crystal & symmetry & system & method & maximum host-atom displacement [angstrom] \\
\hline
silicon & I4_1/amd, #141 & neutral Si self-interstitial (Si_i), (001)-oriented, in-plane biaxial strain of +1%, supercell size 32 atoms & PBE & 0.109 \\
GeSiCSn & R3m, #160 & neutral Ge self-interstitial (Ge_i), 28-atom supercell & PBEsol & 0.850 \\